Simulation summary

Formula  Symmetry  Case  Method  Remark  Result
Cd2As3I  C2/c  +4.5% biaxial strain in the (001) plane  GGA-PBEsol  -  electron effective mass 0.30 m0
BiNbSe4  P-6m2  -  TPSS  doubtful: it includes the strain energy of another functional's geometry  formation energy per atom -0.37 eV atom⁻¹
Fe4CoNi3  I4/mmm  -  GGA-PBEsol  -  atomic volume 10.7 A^3/atom
Ru2Co  C2/c  using the Ru2Rh cell parameters  optB88-vdW  -  DOS within ~0.2 eV of EF 1.246 states/eV per atom; spin polarization around the Fermi energy -8.63 %; max. atomic spin moment ms 1.135 μ_B
CoIrGeSi  Pmm2  -  GGA-PBE  -  mass density 10.89 g/cm³; average nearest-neighbour interatomic distance 2.403 angstrom; lattice parameter a 2.908 angstrom; b-axis lattice constant 3.623 angstrom; length of lattice vector c 5.094 angstrom; average distance from the Ir site to its 10 nearest neighbors 2.682 angstrom
ordered AlP0.75Sb0.25  Cm  -  PET-OMat-S (machine-learned potential)  -  lowest zone-center optical phonon frequency (negative if imaginary) 65.45 1/cm
ordered Sr0.5Ca0.5ZrO3  P4/mmm  -  MACE-MPA-0+D3(BJ) (machine-learned potential)  -  lowest zone-center optical phonon frequency (negative if imaginary) -144.6 1/cm
Li2IrWO6  R-3  -  GGA-PBE  -  formation energy per atom -1.71 eV atom⁻¹